DFT results

We ran PBEsol, with the gap widened to HSE06's on cubic GeBr<sub>4</sub> (P-43m) (carriers: electrons) and found that its electronic permittivity with the gap widened to HSE06's is 2.9 and its static permittivity with the gap widened to HSE06's is 3.4.
We ran PBEsol, with the gap widened to HSE06's on WS2 (P63/mmc) (carriers: holes) and found that its electronic permittivity with the gap widened to HSE06's is 10.8 and its static permittivity with the gap widened to HSE06's is 10.8.
We ran PBEsol, with the gap widened to HSE06's on tetragonal BeGeN<sub>2</sub> (P-4m2) (carriers: electrons) and found that its electronic permittivity with the gap widened to HSE06's is 4.8 and its static permittivity with the gap widened to HSE06's is 9.2.
We ran PBEsol, with the gap widened to HSE06's on rhombohedral CsRhTe<sub>2</sub> (R-3m) (carriers: electrons) and found that its electronic permittivity with the gap widened to HSE06's is 13.2 and its static permittivity with the gap widened to HSE06's is 16.1.
When GeBr2Cl2 (F-43m) (carriers: electrons) is calculated with PBEsol, with the gap widened to HSE06's, the electronic permittivity with the gap widened to HSE06's is 2.7 and the static permittivity with the gap widened to HSE06's is 3.2.
We ran PBEsol, with the gap widened to HSE06's on orthorhombic RbAuS (Cmcm) (carriers: holes) and found that its electronic permittivity with the gap widened to HSE06's is 4.0 and its static permittivity with the gap widened to HSE06's is 9.8.
We ran PBEsol, with the gap widened to HSE06's on tetragonal BeGa<sub>2</sub>SnAs<sub>4</sub> (I-4) (carriers: electrons) and found that its electronic permittivity with the gap widened to HSE06's is 11.5 and its static permittivity with the gap widened to HSE06's is 13.3.
We ran PBEsol, with the gap widened to HSE06's on tetragonal SiP (P4<sub>2</sub>/m) (carriers: holes) and found that its electronic permittivity with the gap widened to HSE06's is 7.3 and its static permittivity with the gap widened to HSE06's is 8.2.
We ran PBEsol, with the gap widened to HSE06's on rhombohedral WSeS (R3m) (carriers: holes) and found that its electronic permittivity with the gap widened to HSE06's is 11.7 and its static permittivity with the gap widened to HSE06's is 11.9.
We ran PBEsol, with the gap widened to HSE06's on cubic NaBaHgBi (F-43m) (carriers: holes) and found that its electronic permittivity with the gap widened to HSE06's is 22.7 and its static permittivity with the gap widened to HSE06's is 37.9.
When ZnAl2SnAs4 (I-4) (carriers: electrons) is calculated with PBEsol, with the gap widened to HSE06's, the electronic permittivity with the gap widened to HSE06's is 10.1 and the static permittivity with the gap widened to HSE06's is 12.1.
When trigonal Al<sub>4</sub>C<sub>3</sub> (P-3m1) (carriers: electrons) is calculated with PBEsol, with the gap widened to HSE06's, the electronic permittivity with the gap widened to HSE06's is 7.1 and the static permittivity with the gap widened to HSE06's is 15.0.
We ran PBEsol, with the gap widened to HSE06's on tetragonal AgAl<sub>2</sub>AsTe<sub>2</sub> (I-4m2) (carriers: holes) and found that its electronic permittivity with the gap widened to HSE06's is 8.1 and its static permittivity with the gap widened to HSE06's is 10.0.
We ran PBEsol, with the gap widened to HSE06's on tetragonal Al<sub>2</sub>GeTe (I-42d) (carriers: holes) and found that its electronic permittivity with the gap widened to HSE06's is 10.1 and its static permittivity with the gap widened to HSE06's is 12.2.
When orthorhombic B<sub>2</sub>AsP (Pna2<sub>1</sub>) is calculated with PBEsol, with the gap widened to HSE06's, the electronic permittivity with the gap widened to HSE06's is 8.6 and the static permittivity with the gap widened to HSE06's is 8.7.
We ran PBEsol, with the gap widened to HSE06's on rhombohedral AlTe (R3m) (carriers: electrons) and found that its electronic permittivity with the gap widened to HSE06's is 7.2 and its static permittivity with the gap widened to HSE06's is 8.7.
When rutile SnO2 (P42/mnm) is calculated with PBEsol, with the gap widened to HSE06's, the electronic permittivity with the gap widened to HSE06's is 4.0 and the static permittivity with the gap widened to HSE06's is 11.9.
When orthorhombic Bi<sub>2</sub>O<sub>2</sub>S (Pnnm) is calculated with PBEsol, with the gap widened to HSE06's, the electronic permittivity with the gap widened to HSE06's is 9.1 and the static permittivity with the gap widened to HSE06's is 153.0.
We ran PBEsol, with the gap widened to HSE06's on cubic LiNbIrGa (F-43m) (carriers: electrons) and found that its electronic permittivity with the gap widened to HSE06's is 19.3 and its static permittivity with the gap widened to HSE06's is 32.6.
We ran PBEsol, with the gap widened to HSE06's on TmAgTe₂ (thulium silver telluride) (P3̄m1, #164) (remark: 4f levels left out) and found that its electronic permittivity with the gap widened to HSE06's is 12.1 and its static permittivity with the gap widened to HSE06's is 28.0.
We ran PBEsol, with the gap widened to HSE06's on orthorhombic AlVO<sub>4</sub> (Cmcm) (carriers: holes) and found that its electronic permittivity with the gap widened to HSE06's is 3.6 and its static permittivity with the gap widened to HSE06's is 8.7.
We ran PBEsol, with the gap widened to HSE06's on PtS (P42/mmc) and found that its electronic permittivity with the gap widened to HSE06's is 11.5 and its static permittivity with the gap widened to HSE06's is 12.6.
We ran PBEsol, with the gap widened to HSE06's on orthorhombic Cd<sub>2</sub>InAsS<sub>2</sub> (Imm2) (carriers: electrons) and found that its electronic permittivity with the gap widened to HSE06's is 7.2 and its static permittivity with the gap widened to HSE06's is 11.4.
When WTe2 (P63/mmc) (carriers: holes) is calculated with PBEsol, with the gap widened to HSE06's, the electronic permittivity with the gap widened to HSE06's is 15.8 and the static permittivity with the gap widened to HSE06's is 16.7.
When alpha-PbO2-type GeO<sub>2</sub> (carriers: electrons) is calculated with PBEsol, with the gap widened to HSE06's, the electronic permittivity with the gap widened to HSE06's is 4.0 and the static permittivity with the gap widened to HSE06's is 14.1.
We ran PBEsol, with the gap widened to HSE06's on rhombohedral NaInO<sub>2</sub> (R-3m) (carriers: electrons) and found that its electronic permittivity with the gap widened to HSE06's is 3.5 and its static permittivity with the gap widened to HSE06's is 9.8.
We ran PBEsol, with the gap widened to HSE06's on ZB GaAs (carriers: both) and found that its electronic permittivity with the gap widened to HSE06's is 11.5 and its static permittivity with the gap widened to HSE06's is 13.5.
We ran PBEsol, with the gap widened to HSE06's on chalcopyrite CuAlS2 (I-42d) (carriers: electrons) and found that its electronic permittivity with the gap widened to HSE06's is 5.5 and its static permittivity with the gap widened to HSE06's is 7.5.
When tetragonal CuCdZnAlTe<sub>4</sub> (I-4) (carriers: electrons) is calculated with PBEsol, with the gap widened to HSE06's, the electronic permittivity with the gap widened to HSE06's is 7.6 and the static permittivity with the gap widened to HSE06's is 10.0.
We ran PBEsol, with the gap widened to HSE06's on marcasite-type OsAs<sub>2</sub> (carriers: electrons) and found that its electronic permittivity with the gap widened to HSE06's is 17.4 and its static permittivity with the gap widened to HSE06's is 30.8.
When chalcopyrite BeSiAs2 (I-42d) (carriers: holes) is calculated with PBEsol, with the gap widened to HSE06's, the electronic permittivity with the gap widened to HSE06's is 9.5 and the static permittivity with the gap widened to HSE06's is 10.5.
We ran PBEsol, with the gap widened to HSE06's on tetragonal Rb<sub>3</sub>Au<sub>2</sub>Br (I4/mmm) and found that its electronic permittivity with the gap widened to HSE06's is 3.2 and its static permittivity with the gap widened to HSE06's is 6.4.